First-principles data

At the PBEsol+D3 level, a sheet of Sn$_2$SSe$_3$ (space group Cm) (layer count 1) (remark: doubtful) shows an electron effective mass of 0.32 m0. At the HSEsol level, a neutral vacant scandium site (site 1 of 2) in gallium scandium oxide GaSc$_3$O$_6$ (space group R$\bar{3}$) (cell size N$_{atoms}$ = 40) shows a calculated largest spacing between adjacent energy levels near the Fermi level of 4.864 eV, a calculated occupied-unoccupied gap of 0.156 eV, a total spin magnetic moment of the cell of 3 μ_B and a largest local spin magnetic moment μ$_{spin}$ of 0.350 μ_B. At the PBEsol level, Nb$_2$CN (space group P4/mmm) shows a N(E) within ~0.4 eV of E$_F$ of 0.419 states/eV per atom. According to PBEsol, InAgCs$_2$Cl$_2$F$_4$ (space group I4/mmm) has a hole eff. mass (directional harmonic avg.) of 1.263 m0. According to LDA, Ga6AlInO12 (space group P1) (remark: doubtful: the cell and its end members may not have kept one structure) has an E$_{mix}$ (ref. Ga$_3$AlO$_6$ and Ga$_3$InO$_6$, both Cm) of -1.399 meV per atom. According to r2SCAN, a neutral vacant niobium site in yttrium niobium oxide YNbO$_4$ (space group P2/c) (cell size N$_{atoms}$ = 24) has a total spin magnetic moment of the cell of 5 μ_B and a largest local spin magnetic moment μ$_{spin}$ of 0.806 μ_B. At the PBE+D3(BJ) level, a sheet of InSbTe$_3$ (space group C2/m) (2-layer stack) (remark: doubtful) shows a N(E) within ~0.2 eV of E$_F$ of 0.127 states/eV per atom. At the HSE06 level, the hexagonal BiNa$_3$(0001) surface (space group P6$_3$/mmc) (d$_{slab}$ = 9.6 Å) shows an ionization potential (IP) of 3.1 eV. According to PBE+D3(BJ), the Sn$_2$SiGe$_3$(010) surface (space group Cm) (H-passivated thin film, t = 6.3 Å) has an EA of 3.4 eV. At the r2SCAN level, substitutional hafnium on the tantalum site in tantalum silicide TaSi$_2$ (space group P3$_1$12) (1 of 9 replaced) shows a lattice constant a of 4.798 angstrom, a lattice constant c of 6.584 angstrom, an average distance from the dopant site to its 10 nearest neighbors of 2.730 angstrom and a relative change in mean atomic volume of 1.042 %. At the LDA level, substitutional antimony on the tin site in Sn$_3$SiGe$_4$ (space group P$\bar{4}$3m) (1 of 12 replaced) shows a lattice constant a of 5.932 angstrom, an average distance from the dopant site to its 4 nearest neighbors of 2.657 angstrom and a relative change in mean atomic volume of 0.844 %. According to PBE, a neutral vacant silicon site in ε-FeSi-type NiSi (Si-rich limit, 32-atom supercell) has an E$_f$ of -0.5 eV. According to WC, the silver aluminum gallium oxide Ag$_4$AlGa$_3$O$_8$ (space group R$\bar{3}$m) has a ΔH$_f$ of -1.5 eV atom⁻¹. According to r2SCAN, substitutional nitrogen on the oxygen site in tetragonal ZrO$_2$ (1 of 16 replaced) has a total spin magnetic moment of the cell of 0.999 μ_B. According to LDA, the (0001) surface of Nb3S4 (space group P63/m) (8.4 Å film) has a calculated band-gap energy of 0.0 eV. In the lab, bulk Nb3S4 (P63/m) shows a band gap of 0 eV (a metal, no gap). At the HSE06@PBE level, SiGeO$_4$ (space group Cmmm) shows a calculated direct gap E$_g$,dir of 4.627 eV. At the HSE06@PBE level, a (001) film of hafnium oxide HfO$_2$ (roughly 8 Å in thickness, outermost Hf sites occupied by W) shows an ionization potential (IP) of 4.5 eV. At the PBE level, a sheet of Ga$_2$SeS shows a lattice constant a of 3.732 angstrom, a b lattice parameter of 6.457 angstrom and a geometric thickness (center to center of the outermost atoms) of 4.930 angstrom. According to PBEsol, a neutral H interstitial in NaAg2 (space group Fd-3m) (24-atom cell, Na-rich) has an E$_f$ of 0.4 eV. According to LDA, the titanium vanadium chromium carbide Ti$_4$VCrC$_4$ (space group P$\bar{1}$) has a lattice constant a of 2.962 angstrom, a b lattice parameter of 5.133 angstrom and a lattice constant c of 7.193 angstrom. At the PBE level, a (100) film of magnesium zinc fluoride MgZnF$_4$ (t$_{film}$ ≈ 13 Å, surface ∥ parent {110}_tet, H replacing the outermost F) shows a geometric thickness (center to center of the outermost atoms) of 12.66 angstrom and a nearest-neighbour separation between a substitutional atom and the host film of 1.890 angstrom. According to SevenNet-l3i5 (machine-learned potential), the (010) surface plane of strontium silicide Sr$_2$Si (space group Pnma) (d$_{slab}$ = 5.1 Å) has a surface energy per unit area of 0.3 J/m². According to PBEsol, the intermetallic Ni$_3$Au$_2$(10$\bar{1}$1) surface (space group R$\bar{3}$m) (d$_{slab}$ = 9.4 Å) has a N(E) within ~0.2 eV of E$_F$ of 1.392 states/eV per atom, an electron spin polarization in an energy window around E$_F$ of -68.05 % and a largest local spin magnetic moment μ$_{spin}$ of 0.766 μ_B. According to LAK, MgCd4HgSeS5 (space group Cm) (remark: doubtful: it includes the strain energy of another functional's geometry) has an E$_{mix}$ (ref. MgCd$_4$HgSe$_6$ and MgCd$_4$HgS$_6$, both Cm) of 5.468 meV per atom.